r2SCAN meta-GGA predicts that non-crystalline Zr₀.₅₉Ni₀.₄₁ (remark: a learned potential made the glass; the density missed its lab check) has a Young's modulus of elasticity of 67.136 GPa, a mean coordination by solid-angle shells of 12.213 and a mean bond length by solid-angle shells of 2.937 Å. r2SCAN meta-GGA gives amorphous Co90Hf10 (remark: a learned potential made the glass; the density missed its lab check) a Young's modulus of elasticity of 123.329 GPa, a mean coordination by solid-angle shells of 12.460 and a mean bond length by solid-angle shells of 2.564 Å. r2SCAN meta-GGA predicts that non-crystalline W₀.₅₈Al₀.₂₁Zr₀.₂₁ (remark: a learned potential made the glass) has a Young's modulus of elasticity of 139.613 GPa. r2SCAN meta-GGA predicts that non-crystalline Zr₀.₅₆Cu₀.₃₇Al₀.₀₇ (remark: a learned potential made the glass) has a Young's modulus of elasticity of 68.404 GPa.